The (1 1 0) surface of Pb3 Sn1 Te4 (space group Pm-3m) (terminated by a half-occupied layer of Pb2Te2, with PbSnTe2 beneath, from the bulk band edges) was studied in HSE06, where its valence band maximum below the vacuum level equals 4.03 eV. Within r2SCAN with HSE06 band edges, a P_F center in F1 P1 Sr1 Zn1 (space group P4/nmm) (under the most favorable growth conditions for the defect) is found to have a formation energy ΔEf with the Fermi level at the center of the bandgap of 3.17 eV.